RPBE gives a 2D form of lead chloride (PbCl2) (uniaxial Δa/a0 = +1%, with a the shortest lattice vector) a conduction band minimum below the vacuum level of 4.2 eV.